| Formula | Theory | Remark | Result |
|---|---|---|---|
| amorphous B57Ca18Si16Al9 oxide | r2SCAN+rVV10 | a learned potential made the glass | harmonic heat capacity at 100 K 0.308 J/(g K); harmonic heat capacity at 150 K 0.465 J/(g K); harmonic heat capacity at 200 K 0.598 J/(g K); harmonic heat capacity at 250 K 0.711 J/(g K); harmonic heat capacity at 300 K 0.808 J/(g K); harmonic heat capacity at 400 K 0.959 J/(g K) |
| a-(ZnO)0.69(HfO2)0.26(SiO2)0.05 | r2SCAN+rVV10 | a learned potential made the glass | harmonic heat capacity at 500 K 0.457 J/(g K); harmonic heat capacity at 600 K 0.470 J/(g K) |
| amorphous Hf51Sr30Zr19 oxide | r2SCAN+rVV10 | a learned potential made the glass | harmonic heat capacity at 100 K 0.148 J/(g K); harmonic heat capacity at 150 K 0.214 J/(g K); harmonic heat capacity at 200 K 0.264 J/(g K); harmonic heat capacity at 250 K 0.300 J/(g K); harmonic heat capacity at 300 K 0.326 J/(g K); harmonic heat capacity at 400 K 0.359 J/(g K) |
| a-Si45Te55 | r2SCAN+rVV10 | a learned potential made the glass | harmonic heat capacity at 500 K 0.290 J/(g K); harmonic heat capacity at 600 K 0.293 J/(g K) |